Calculations on Hf3Se2S7 in P-1, #2 with HSE06+D3 yield a net spin moment of 0.00 μ_B/atom.